Calculated properties

1. PbSn4SiN2 (space group P2/m): hybrid DFT (HSE06) computed band gap 0.00 eV
2. GeSi2O6 (space group C222), (001) biaxial strain, ε = -1.6%: DFT (PBEsol) (remark: doubtful) hole mass (harmonic mean over directions) 2.443 m_e
3. Al4PtCo2 (space group R-3m): WC (remark: doubtful: it includes the strain energy of another functional's geometry) energy of formation -0.63 eV per atom
4. TiAl2O5 (space group Pnnm): DD-PBE0 computed band gap 6.66 eV
5. Au3MnTi4 (space group P4/mmm): DFT (PBEsol) energy of formation -0.41 eV per atom
6. Ba3Ta2CrO9 (space group P-3m1), -2% uniaxial strain along [0001]: hybrid DFT (HSE06) net moment 0.13 μB per atom
7. ReLi2I6 (space group P-31m): DFT (LDA) (remark: not the ground state) largest spin moment on one atom 1.883 μB
8. Ru12YB6 (space group R-3m): r2SCAN+SOC volume 12.3 Å³ per atom
9. ZrSc2SrO6 (space group P4/mmm): SevenNet-0 (machine-learned potential) volume 12.9 Å³ per atom
10. BiAu2AgBa4 (space group R-3m): hybrid DFT (HSE06) density of states within about 0.2 eV of the Fermi level 0.460 states/eV per atom
11. Pd8SbP2 (space group C2/m), +1.5% biaxial strain in the (100) plane: hybrid DFT (HSE06) density of states within about 0.4 eV of the Fermi level 0.306 states/eV per atom
12. SnMo3S7Te (space group P3m1), +1.5% shear strain between [1-100] and [0001]: PET-OMat-S+D3(BJ) (machine-learned potential) energy relative to the unstrained cell 0.166 meV/atom, shear stress 0.189 GPa
13. Cu2Ag (space group Cmcm), [100], [010] shear strain component = +4.5%: hybrid DFT (HSE06) density of states within about 0.2 eV of the Fermi level 0.242 states/eV per atom, energy relative to the unstrained cell 3.633 meV/atom, shear stress 2.069 GPa
14. InAlCs2C4O12 (space group P-1): G0W0+BSE binding energy of the lowest direct exciton 1.921 eV, refractive index at 589 nm with excitons 1.625
15. PtCoTi6 (space group I4/mmm), (001) biaxial strain, ε = -1%: DFT (r2SCAN) volume 15.5 Å³ per atom
16. PbZrO3 (space group R-3c): DFT (r2SCAN) hole mass (harmonic mean over directions) 0.739 m_e, median energy of the optical transitions 6.593 eV
17. CdZn5Se2Te4 (space group P3m1): DFT (r2SCAN) energy of formation -0.61 eV per atom
18. Zr2N2Te (space group Immm): DFT (PBEsol) (remark: doubtful: the gap is so narrow that the bands may be inverted) mean electron mass 0.30 electron masses
19. Ga2SeSTe (space group Cc), [010], [001] shear strain component = +1.5%: B1WC computed smallest direct gap 2.824 eV, median energy of the optical transitions 5.963 eV
20. CdPt2Sc (space group P4/mmm): PBEsol+SOC computed band gap 0.00 eV
21. Sr2OsBiO6 (space group R-3), on the lattice of Ba2OsBiO6: LAK (remark: doubtful: the run may have ended in a false, metastable or unconverged electronic or spin state) computed band gap 0.00 eV
22. Sn4AgMgBa4 (space group Cm), [100], [010] shear strain component = +2.25%: DFT (r2SCAN) mean distance to the nearest neighbour 3.200 Å, shortest distance from Ba to its first shell of neighbours 3.508 Å, longest distance from Ba to its first shell of neighbours 4.729 Å
23. HfCoNiSi2 (space group Cccm): DFT (r2SCAN) energy of formation -0.74 eV per atom
24. Ta2ZrSiC4 (space group R3m): DFT (PBEsol) volume 10.8 Å³ per atom